Computed values

With r²SCAN on HSE06 geometries, we obtain for a Ge_Al center in sapphire (aluminum oxide) (charge 0, spin 1/2, about C3 symmetry, nucleus: Al with 6 O at 1.86 to 1.97 Å, 2.75 Å from the atom with the most spin) (remark: this charge is never the stable one) a quadrupole coupling constant CQ(²⁷Al) of 2.24 MHz and a spin-up minus spin-down electron count in the atom's Voronoi cell of -0.001 electrons.
Calculations on an As_Al center in AlN (aluminum nitride) (charge -1, spin 1/2, about Cs symmetry, nucleus: Al with 4 N at 1.89 to 1.90 Å, 2.81 Å from the atom with the most spin, mean of 2 alike) with PBEsol on HSE06 geometries (remark: this charge is never the stable one) yield a quadrupole coupling constant CQ(²⁷Al) of -1.68 MHz and a spin-up minus spin-down electron count in the atom's Voronoi cell of 0.042 electrons.